Calculated properties

We ran r²SCAN on a Zn atom (bonded to 4 O; 3.96 Å from the defect) at an O vacancy holding one H (charge -1; as H on metal; the missing O was bonded to 2 Ga and 1 Zn; nearest metals Ga at 1.8 Å, Ga at 1.9 Å, Ga at 3.1 Å, Ga at 3.1 Å and Zn at 3.3 Å) in amorphous Ga-Zn mixed oxide with a molar Ga-to-Zn ratio of 2:1 (remark: not checked against measurements; a learned potential made the glass; metals trap two of the electrons; without the cell's charged background, about 0.2 eV higher per unit of positive charge; with the core hole its sign may differ) and found that its initial-state Zn 1s binding-energy shift (relative to its element's mean in the defect-free film) is -0.05 eV and its initial-state Zn 1s binding-energy shift (relative to the same atom without the defect) is 0.06 eV.
We ran r²SCAN on a Zn atom (bonded to 4 O; 2.97 Å from the defect) at interstitial H (charge +1; as a hydroxyl; nearest metals Zn at 2.4 Å, Zn at 2.5 Å, Zn at 2.5 Å, Zn at 2.6 Å and Zn at 2.6 Å) in amorphous In-Zn mixed oxide with a molar In-to-Zn ratio of 1:5 (remark: not checked against measurements; a learned potential made the glass; includes a lasting rearrangement of the glass; without the cell's charged background, about 0.2 eV higher per unit of positive charge; with the core hole its sign may differ) and found that its initial-state Zn 1s binding-energy shift (relative to its element's mean in the defect-free film) is -0.54 eV and its initial-state Zn 1s binding-energy shift (relative to the same atom without the defect) is -0.02 eV.
We ran r²SCAN on a Zn atom (bonded to 4 O; 3.88 Å from the defect) at an O vacancy (charge 0; the missing O was bonded to 1 Ga and 2 Zn; nearest metals Ga at 1.5 Å, Zn at 1.5 Å, Zn at 1.8 Å, Ga at 3.1 Å and Zn at 3.2 Å) in amorphous Ga-Zn oxide (Ga:Zn = 1:5) (remark: not checked against measurements; a learned potential made the glass; with the core hole its sign may differ) and found that its initial-state Zn 1s binding-energy shift (relative to its element's mean in the defect-free film) is -0.28 eV and its initial-state Zn 1s binding-energy shift (relative to the same atom without the defect) is 0.05 eV.